First-principles data

| crystal | system | theory | remark | lower limit of log10 of the uptake-rate ratio Mo(110)/SiO2 at 150 °C | upper limit of the common logarithm of the uptake rate on Mo(110) divided by that on SiO2, 150 °C |
|---|---|---|---|---|---|
| clean Mo(110) vs. amorphous SiO2 with 4.1 OH/nm² | initial uptake of (2,4-dimethylpentadienyl)(ethylcyclopentadienyl)ruthenium with no inhibitor, precursor at 10 Pa | transition-state theory on optB88-vdW//r2SCAN+rVV10 (no better than guessing on published processes) | r2SCAN+rVV10 missed its lab check on sticking probabilities; first steps on ideal surfaces, not a film's selectivity; one patch of a glass that a learned potential made; the limits are for a further step that takes 1 s or no time; the slab has a lower form; this approach missed its lab check on selectivity; uptake on Mo(110) may be too high; uptake on SiO2 is rough | 0.0 | 4.3 |